With DFT (r2SCAN), we obtain for Ag4Pd4Au2Po4Te7 in C2/m an average volume per atom of 24.8 Å³/atom.
With DFT (r2SCAN), we obtain for PtSnO4 in I4/m an average volume per atom of 21.9 Å³/atom.